Nb12BeAl4BC6 (space group P-6, hexagonal) by DFT-r2SCAN -> density ρ 6.50 g/cc, formation energy with respect to competing phases 162 meV atom⁻¹, cohesive energy per atom 6.60 eV/atom, N(E_F) 0.49 per eV per atom
Li4Fe3CrO8 (space group P-4m2, tetragonal) by r2SCAN+U -> density ρ 4.40 g/cc, formation energy with respect to competing phases 10 meV atom⁻¹
Ba7CaCu4Ir4O24 (space group P2, monoclinic) by r2SCAN+U -> density ρ 7.58 g/cc, formation energy with respect to competing phases 49 meV atom⁻¹
Sc2Re3Os (space group P63/mmc, hexagonal) by DFT-r2SCAN -> density ρ 13.70 g/cc, formation energy with respect to competing phases -7 meV atom⁻¹, cohesive energy per atom 6.87 eV/atom, N(E_F) 0.90 per eV per atom